1. hydrogen-passivated Si(100)-2×1 surface with a single H on every dimer atom, surface Si atom (bonded to H and 2 Si, and to C of the adsorbate; 0.1 Å above the adsorbate-free surface's top heavy atom) beside reacted CO2 (inserted into a surface Si-Si bond), surface coverage 0.85 nm⁻²: HSE06 ΔSCF on r2SCAN+rVV10 geometries (remark: other products may be lower) E<sub>B</sub>(Si 2p3/2) (adsorbate-free surface E<sub>vac</sub> = 0, calibrated to one experimental line) 104.46 eV, ΔE<sub>B</sub>(Si 2p3/2) relative to the substrate line 0.55 eV
2. Mn at the [1-10]-tilt Σ11 (113) symmetric grain boundary in fcc Cu, replacing Cu, 3.14 solute atoms per nm²: LDA + Landauer transport (remark: the same calculation in r2SCAN missed its lab check on pure metals' clean boundaries; what a magnetic solute adds depends strongly on the functional; may not be converged) specific resistance, ↑ spin channel only 0.173 fΩ m², spin-resolved specific resistance (spin down) 0.907 fΩ m²
3. clean (100)-oriented TiN surface, surface Ti atom (bonded to H and 5 N; 0.1 Å above the adsorbate-free surface's top heavy atom) beside reacted EtCOOH (split into C3H5O2 (on Ti) and H (on Ti)), surface coverage 0.86 nm⁻²: r2SCAN on r2SCAN+rVV10 geometries (remark: other products may be lower) Bader charge on Ti in the ground state 1.89 e, Bader atomic charge q(Ti) in the core-hole final state, hole charge counted 1.50 e
4. BF<sub>3</sub> adsorbed on fluorinated monoclinic HfO<sub>2</sub>(001) with 7.6 bridging F per nm², molecular adsorbate, areal density 0.95 nm⁻²: r2SCAN+rVV10 (remark: one of several forms of this termination; the surface is metastable, as it has a lower form) shortest F_ads–Hf_surf bond distance 2.22 angstrom, shortest B_ads–O_surf bond distance 1.47 angstrom, largest change in B-F bond length on adsorption 0.161 angstrom
5. gas-phase dissociation RhCp(C2Me2)(CO) → RhCp(C2Me2) + CO, C2Me2: 2-butyne: ωB97M-V//ωB97X-D3(BJ) (remark: not checked against measurements) bond dissociation energy at 0 K 1.15 eV
6. H<sub>2</sub>O* + Br* → HBr* + OH* step on the (110) surface of W: optB88-vdW//rev-vdW-DF2 (remark: not checked against measurements) ΔE of reaction with adsorbates at infinite separation 1.14 eV
7. unimolecular decomposition TaCl<sub>3</sub>Br⁻ → Br⁻ + TaCl<sub>3</sub> in vacuum: ωB97M-V//ωB97X-D3(BJ) (remark: not checked against measurements; a ground state's spin is unsure; spin-contaminated) 0 K dissociation energy 2.30 eV
8. regular network O atom close to the interface of amorphous Al<sub>2</sub>O<sub>3</sub> on amorphous InGa<sub>3</sub>Zn<sub>2</sub>O<sub>8</sub>, 3.0 Å into the amorphous Al2O3 from interface 1, total charge +1, reaction: O-H → H on another O, sought towards the channel's middle: HSE06 + transition-state theory with a kT/h prefactor (remark: one path at one site in one model; not checked against measurements) common logarithm of the forward rate coefficient in s⁻¹, with zero-point correction, at 125 °C 6.4, common logarithm of the forward rate coefficient in s⁻¹, with zero-point correction, at 400 °C 9.3, log10 of the reverse-reaction rate per second with zero-point vibrational energy correction, 125 °C 10.5, log10 of the reverse-reaction rate per second with zero-point vibrational energy correction, 400 °C 11.7
9. Mo(110), with half a layer of O in threefold hollows (2×1), reaction WF6 → WF5* + F* (dissociative adsorption), 1.12 nm² cell: rev-vdW-DF2//r2SCAN+rVV10 (remark: r2SCAN+rVV10 missed its lab check on barriers; a structure isn't fully relaxed; other bonds change too) reverse activation energy 0.88 eV
10. bromellite (beryllium monoxide), point defect Zn<sub>Be</sub>, [defect] = 1×10²⁰ cm⁻³, q = -2, ignoring scattering from mobile carriers: r2SCAN + T-matrix and Boltzmann transport (remark: this method missed its lab check on dopants that give free carriers; the defect's scattering is probably a little low) average phonon-defect scattering rate at 3 THz 14 ns⁻¹, average phonon-defect scattering rate at 4 THz 440 ns⁻¹, average phonon-defect scattering rate at 6 THz 130 ns⁻¹, average phonon-defect scattering rate at 8 THz 240 ns⁻¹, average phonon-defect scattering rate at 12 THz 200 ns⁻¹, average phonon-defect scattering rate at 16 THz 260 ns⁻¹
11. reaction Rh(EtCp)(chd)* → Rh(cyclo[C(CHCH3)CHCHCHCH])(chd)* + H* on Rh(111), chd: 1,3-cyclohexadiene: RPBE//rev-vdW-DF2 TS energy vs. gas-phase reactant 1.10 eV
12. reaction Ru(C2H5)Cp(CO)2* → Ru(C2H5)(CO)2* + (Cp)* on Ru(0001) precovered with 7.5 H per nm², in-plane cell area 1.59 nm²: harmonic transition-state theory on r2SCAN+rVV10//rev-vdW-DF2 (remark: the same calculation in rev-vdW-DF2 missed its lab check on clean surfaces' barriers; DFT didn't follow the whole path; may be too fast, as any rise to the separated fragments isn't counted) decadic logarithm of the forward rate coefficient in s⁻¹ at 200 °C 7.3, decadic logarithm of the forward rate coefficient in s⁻¹ at 300 °C 8.3, decadic logarithm of the forward rate coefficient in s⁻¹ at 400 °C 9.0, log₁₀ of the reaction probability per gas-surface collision at 300 °C, without blocking by the layer 0.0
13. gaseous ZrF3(NH2), name: amidotrifluorozirconium: PBE0-D3(BJ)//ωB97X-D3(BJ) (remark: not checked against measurements) first vertical ionization energy 10.46 eV, adiabatic IE 9.72 eV, EA (adiabatic) 0.20 eV, negative-ion vertical detachment energy 1.54 eV
14. Si<sub>3</sub>N<sub>4</sub> (amorphous, 4.3 F and 4.3 NH per nm² of surface), MoCl5 adsorbed, in-plane cell area 1.16 nm², pressure of the gas 10 Pa: transition-state theory on rev-vdW-DF2//r2SCAN+rVV10 (remark: not checked against measurements; one patch of a glass that a learned potential made; the slab has a lower form) log10 of the equilibrium fractional coverage by the intact molecule at 250 °C, ignoring reactions -6.6
15. single H2O inserted into amorphous In-Ga-Zn oxide (2:1:2 cation ratio) as an intact molecule or an OH pair, at a site beside a void where it rests at charge 0 as a whole molecule, with O bonded to Zn at 2.07 Å, Fermi level at the conduction band minimum, against water vapour: DFT-HSE06 (remark: a learned potential made the glass; not checked against measurements, and a related check on crystals missed; without dispersion; one site in one model) formation energy in charge state 0 -0.28 eV
16. amorphous GeO<sub>2</sub> with one added Cu atom, net charge 0, mean of per-cell minimum-energy sites: PBEsol on r2SCAN geometries (remark: not checked against measurements; a learned potential made the glass) formation energy in the Cu-rich limit (bulk Cu reference) 1.79 eV, solution energy relative to a free copper atom -2.28 eV